Calculated properties

N12 run on InAlPAs in R3m finished: average volume per atom = 23.6 A^3/atom
LAK run on Li4OBr2 in #139, +0.75% uniaxial deformation along [110] finished: energy difference ΔE with respect to the unstrained lattice = 0.158 meV atom⁻¹, uniaxial stress (tension positive) = 0.460 GPa